Computed values

GeSnC₂ (R3m, #160) | GGA-PBE | density of electronic states g(E) within roughly 0.2 eV on either side of the Fermi level 0.063 states/eV per atom
RhPtAl₂ (P4/mmm, #123), (110) surface plane, 8.8 Å thick film | GGA-PBE | density of electronic states g(E) within roughly 0.2 eV on either side of the Fermi level 0.325 states/eV per atom
rutile CrO2 (P42/mnm), (100) surface, 8.8 Å film | GGA-PBEsol | density of electronic states g(E) within roughly 0.2 eV on either side of the Fermi level 0.373 states/eV per atom | spin polarization near E_F 99.90 % | largest on-site spin moment 2.212 Bohr magnetons
TiP-type zirconium monoarsenide (P6₃/mmc, #194), (112̄0) surface plane, 7.6 Å thick film | GGA-PBEsol | density of electronic states g(E) within roughly 0.2 eV on either side of the Fermi level 0.581 states/eV per atom
ZrTiCu2 (P4/mmm) | GGA-PBEsol | density of electronic states g(E) within roughly 0.2 eV on either side of the Fermi level 1.502 states/eV per atom | avg. Fermi velocity v_F 1.999 10⁵ m/s | largest on-site spin moment 0.037 Bohr magnetons
metallic lithium (Li) (Fm3̄m, #225), (001) surface plane, 8.6 Å thick film | LDA | density of electronic states g(E) within roughly 0.2 eV on either side of the Fermi level 0.515 states/eV per atom
MoPt2-type VNi₂, (001) surface plane, 11.3 Å thick film | LDA | density of electronic states g(E) within roughly 0.2 eV on either side of the Fermi level 1.148 states/eV per atom
rock-salt TiN (Fm-3m), (001) surface, 10.6 Å film | rev-vdW-DF2 | density of electronic states g(E) within roughly 0.2 eV on either side of the Fermi level 0.442 states/eV per atom
Zr₂CN (P4/mmm, #123), (110) surface plane, 11.6 Å thick film | GGA-PBEsol | density of electronic states g(E) within roughly 0.2 eV on either side of the Fermi level 0.244 states/eV per atom
AgCu₂Sn (P2₁/m, #11), (010) surface plane, 6.7 Å thick film | revPBE | density of electronic states g(E) within roughly 0.2 eV on either side of the Fermi level 0.319 states/eV per atom
CoNiGeSi (P2₁, #4) | LDA | density of electronic states g(E) within roughly 0.2 eV on either side of the Fermi level 0.449 states/eV per atom
PdSn4 (Ccce), (001) surface, 9.6 Å film | r²SCAN | density of electronic states g(E) within roughly 0.2 eV on either side of the Fermi level 0.444 states/eV per atom
As₄P₃I₃ (Cm, #8) | r2SCAN+D4 | density of electronic states g(E) within roughly 0.2 eV on either side of the Fermi level 0.319 states/eV per atom
PtPd₃Ni₂Si₃ (Amm2, #38), (010) surface plane, 5.3 Å thick film | GGA-PBEsol | density of electronic states g(E) within roughly 0.2 eV on either side of the Fermi level 0.356 states/eV per atom
CrB4 (Immm), (110) surface, 7.2 Å film | BLYP (remark: doubtful) | density of electronic states g(E) within roughly 0.2 eV on either side of the Fermi level 0.386 states/eV per atom
ZrAlN2 (P-3m1), (10-10) surface, 5.2 Å film | BLYP | density of electronic states g(E) within roughly 0.2 eV on either side of the Fermi level 0.499 states/eV per atom
zinc blende cobalt mononitride, (110) surface plane, 4.5 Å thick film | PW91 | density of electronic states g(E) within roughly 0.2 eV on either side of the Fermi level 0.697 states/eV per atom
copper monoselenide (CuSe) (P4/nmm, #129), sheet, N = 2 layers | LDA | density of electronic states g(E) within roughly 0.2 eV on either side of the Fermi level 0.741 states/eV per atom
TiMoN2 (P-3m1) | GGA-PBEsol | density of electronic states g(E) within roughly 0.2 eV on either side of the Fermi level 0.269 states/eV per atom | avg. Fermi velocity v_F 3.664 10⁵ m/s
FeNiB, (010) film, ~8 Å slab cut parallel to the {100} planes of the tetragonal parent structure | GGA-PBE | density of electronic states g(E) within roughly 0.2 eV on either side of the Fermi level 0.783 states/eV per atom | spin polarization near E_F -49.57 % | largest on-site spin moment 2.611 Bohr magnetons
ZrTiN₂ (P4/mmm, #123) | BLYP | density of electronic states g(E) within roughly 0.2 eV on either side of the Fermi level 0.413 states/eV per atom | avg. Fermi velocity v_F 7.316 10⁵ m/s
YTlGe (Cmcm, #63), (010) surface plane, 10.3 Å thick film | GGA-PBE (remark: doubtful) | density of electronic states g(E) within roughly 0.2 eV on either side of the Fermi level 0.532 states/eV per atom
GeTe₃S (Cm, #8), sheet, N = 2 layers | rev-vdW-DF2 | density of electronic states g(E) within roughly 0.2 eV on either side of the Fermi level 0.293 states/eV per atom
MgAg (Pm-3m), (110) surface, 4.6 Å film | revPBE (remark: doubtful) | density of electronic states g(E) within roughly 0.2 eV on either side of the Fermi level 0.465 states/eV per atom
ruthenium monoaluminide (RuAl), (110) film, ~12 Å thick, outermost Al replaced by Zr | GGA-PBEsol | density of electronic states g(E) within roughly 0.2 eV on either side of the Fermi level 0.767 states/eV per atom
AgAl (P-6m2), (11-20) surface, 4.4 Å film | GGA-PBE (remark: doubtful) | density of electronic states g(E) within roughly 0.2 eV on either side of the Fermi level 0.523 states/eV per atom
MgW (Cmmm, #65), (100) surface plane, 11.8 Å thick film | GGA-PBEsol | density of electronic states g(E) within roughly 0.2 eV on either side of the Fermi level 0.793 states/eV per atom
bcc Fe (Im-3m), (110) surface, 9.9 Å film | r²SCAN | density of electronic states g(E) within roughly 0.2 eV on either side of the Fermi level 0.950 states/eV per atom | spin polarization near E_F -72.02 % | largest on-site spin moment 2.951 Bohr magnetons
TiNbCu2 (P2/m) | PW91 | density of electronic states g(E) within roughly 0.2 eV on either side of the Fermi level 0.821 states/eV per atom
hcp cadmium metal | PBEsol+SOC | density of electronic states g(E) within roughly 0.2 eV on either side of the Fermi level 0.215 states/eV per atom | avg. Fermi velocity v_F 14.29 10⁵ m/s
Ni₂Cu₅ (C2/m, #12), (100) surface plane, 8.2 Å thick film | GGA-PBE | density of electronic states g(E) within roughly 0.2 eV on either side of the Fermi level 0.640 states/eV per atom
TiCrC₂ (R3̄m, #166), (112̄0) surface plane, 4.4 Å thick film | LDA (remark: doubtful) | density of electronic states g(E) within roughly 0.2 eV on either side of the Fermi level 0.591 states/eV per atom